Q: What does DFT-r2SCAN give for a Ga dangling bond (backed by three As) near the interface of Al2O3 on In0.5Ga0.5As(110) (1.1 Å into the In0.5Ga0.5As from interface 1, the upper (110) face of In0.5Ga0.5As against Al2O3) (remark: one site in one model; one charge is only metastable; the same calculation in HSE06 failed its lab check on Si and SiC)?
A: The transition level above valence band of In0.5Ga0.5As (+1/0) is 0.73 eV, the transition level above valence band of In0.5Ga0.5As (+1/-1) is 0.68 eV and the transition level above valence band of In0.5Ga0.5As (0/-1) is 0.64 eV.